Simulation summary

Cu₃AsS₄ (P-43m), +1% uniaxial strain parallel to [110]
functional: GGA-PBEsol
remark: without LO-TO splitting
highest zone-center phonon frequency: 330 cm-1